{"formula": "SnSi7", "sg": "Pm", "case": "on the lattice of GeSi7", "xc": "DFT-HSE06", "calculated electronic band gap [eV]": 0.36}